Ag2ZnGeTe2Se2 (space group C2) / r2SCAN+rVV10 / magnetic moment: 0.00 μB/atom